We ran HSE06 on chalcopyrite GaAlAs2 and found that its volume is 22.9 Å³/atom.
We ran HSEsol on Sr2AuZn3 (Fmmm) and found that its density of states within about 0.4 eV of the Fermi level is 0.525 states/eV per atom.
When a neutral vacant Se site (site 2 of 4) in trigonal InGaSe2 (P3m1) (32-atom supercell) is calculated with HSE06, the computed widest gap near the Fermi level is 0.968 eV and the computed gap between filled and empty levels is 0.968 eV.
When monoclinic BaHBr2 (P2/m) is calculated with PBEsol, the static dielectric constant is 8.6.
We ran HSEsol on the (100) surface plane of monoclinic SrZn2Sn2 (P21/m) (9.4 Å thick layer) and found that its work function is 3.86 eV.
When monoclinic In2GaP2Sb (Cm) is calculated with r2SCAN+SOC, the computed band gap is 0.27 eV.
We ran PBEsol on the (010) surface plane of orthorhombic Pd5Te (Cmmm) (11.5 Å thick layer) and found that its surface energy is 1.77 J/m2.
We ran r2SCAN on a Se dopant on a Ni site (site 2 of 3) in rhombohedral Ba6Ni5O15 (R32) (on 1 of 5 sublattice sites) and found that its net spin moment of the cell is 4 μB and its largest spin moment on one atom is 1.596 μB.
When orthorhombic Ce3UB3C5 (Pmm2) is calculated with r2SCAN, the density is 8.118 g/cm³, the mean distance to the nearest neighbour is 1.821 Å, the lattice constant a is 3.348 Å, the lattice constant b is 3.769 Å, the lattice constant c is 12.17 Å and the mean distance from U to its 11 nearest neighbours is 2.657 Å.
When a Ni dopant on a Pt site in tetragonal Y2Pt2Sn (P4/mbm) (on 1 of 12 sublattice sites) is calculated with r2SCAN (remark: doubtful: it includes the strain energy of another functional's geometry), the substitution energy is 1.58 eV.
When a Sn dopant on a P site (next to 4 Ga) in trigonal Ga2Al4N3P3 (P3m1) (on 1 of 12 sublattice sites) is calculated with LDA (remark: doubtful: it includes the strain energy of another functional's geometry), the substitution energy is 2.32 eV.
When a neutral vacant Sc site (site 3 of 3) in monoclinic Y2Sc5InN8 (C2/m) (32-atom supercell) is calculated with r2SCAN (remark: doubtful: the moment doesn't fit the electron count, so bands are partly filled on this k-mesh), the net spin moment of the cell is 2.647 μB and the largest spin moment on one atom is 0.597 μB.
We ran PBEsol on hexagonal CaSb (P63/mmc) and found that its volume is 31.5 Å³/atom.
When a Pb dopant on an Ir site in trigonal Sc6IrTe2 (P31m) (on 1 of 6 sublattice sites) is calculated with HISS, the density of states within about 0.4 eV of the Fermi level is 0.666 states/eV per atom.
When the (010) surface plane of monoclinic CsHgBrI2 (P21/m) (6.7 Å thick layer) is calculated with v2-sregTM, the computed smallest direct gap is 2.868 eV.
When the (010) surface plane of monoclinic ScBiSe3 (P21/m) (7.9 Å thick layer) is calculated with HSE06, the ionization energy is 6.10 eV.
When a neutral Au antisite on the La site in tetragonal LaCuAuGe2 (I-4m2) (25-atom supercell) is calculated with r2SCAN+SOC, the density of states within about 0.4 eV of the Fermi level is 0.313 states/eV per atom.
We ran HSE06+D3 on a two-dimensional structure of monoclinic TaMoReS6 (Cm) (1L) and found that its electron affinity is 4.30 eV.
We ran r2SCAN+rVV10 on Mn substituting for V in V3Co (Pm-3n) (1 in 24) (remark: doubtful) and found that its density of states within about 0.4 eV of the Fermi level is 0.905 states/eV per atom, its spin polarisation near the Fermi level is 4.16 %, its net spin moment of the cell is 2.443 μB and its largest spin moment on one atom is 2.417 μB.
We ran r2SCAN on a neutral vacant vanadium site in cubic V6MnIn (Pm-3) (32-atom supercell) and found that its largest shift of a host atom is 0.478 Å.
We ran optPBE-vdW on RbMoCl6 (R-3m) and found that its density of states within about 0.4 eV of the Fermi level is 0.510 states/eV per atom, its spin polarisation near the Fermi level is 81.06 % and its largest spin moment on one atom is 0.845 μB.
We ran HSE06 on a two-dimensional structure of rhombohedral Sn2Te2Se (R-3m) (2-layer-thick film) and found that its work function is 4.86 eV.
We ran r2SCAN on a Pb dopant on an In site in monoclinic Ba3In2As4 (C2/m) (on 1 of 6 sublattice sites) and found that its lattice constant a is 14.97 Å, its lattice constant b is 4.574 Å, its lattice constant c is 10.30 Å, its mean distance from the doped site to its 4 nearest neighbours is 2.885 Å and its change in volume per atom is 1.229 %.
When the (0001) surface of NpCl3 (P63/m) (6.3 Å film) is calculated with PBEsol (remark: doubtful), the work function is 4.17 eV.
When a neutral Cl vacancy (site 1 of 2) in Na2PbCdCl6 (R3) (30-atom cell) is calculated with HSE06, the computed widest gap near the Fermi level is 2.983 eV, the computed gap between filled and empty levels is 1.035 eV, the net spin moment of the cell is 1 μB and the largest spin moment on one atom is 0.282 μB.
When the (11-20) surface of PdNiAuIn2 (P3m1) (8.8 Å film) is calculated with HISS (remark: doubtful: it includes the strain energy of another functional's geometry), the surface energy is 0.98 J/m2.
When a Cu dopant on a Ru site in tetragonal Ta6VRu (I4/mmm) (on 1 of 4 sublattice sites) is calculated with PET-OMat-S (machine-learned potential), the substitution energy is 2.04 eV.
We ran HSEsol on an As dopant on a Co site (12-fold site) in hexagonal Co2Al5 (P63/mmc) (on 1 of 8 sublattice sites) and found that its density of states within about 0.4 eV of the Fermi level is 0.206 states/eV per atom.
When trigonal potassium chromium disulfide (P-3m1) is calculated with SCAN (remark: doubtful: it includes the strain energy of another functional's geometry), the formation energy is -1.32 eV/atom.
When monoclinic HfHgGa2 (C2/m) is calculated with LDA, the computed band gap is 0.00 eV.
We ran r2SCAN on a Sr dopant on a La site in hexagonal La3HfBi5 (P63/mcm) (on 1 of 12 sublattice sites) and found that its substitution energy is 0.55 eV.
We ran MACE-MPA-0 (machine-learned potential) on orthorhombic AgPtCuAl5 (Cmcm) and found that its volume is 15.4 Å³/atom.